PBE run on HfZrSnSe6, sheet, +3% biaxial strain in its plane finished: calculated band gap = 0.6 eV
HSE06@PBE run on ordered In0.25Ga0.75Te (space group P3m1) finished: calculated band gap = 0.6 eV
HSE06 run on ordered ZnS0.25Se0.75 (space group P-6m2) finished: calculated band gap = 1.7 eV
GW (G₀W₀@LDA) run on LiF, +0.8% uniaxial strain along [001] finished: calculated band gap = 14.0 eV; vs observed: unstrained LiF (rock salt, Fm-3m): band gap = 13.7 eV (mostly low-temperature values)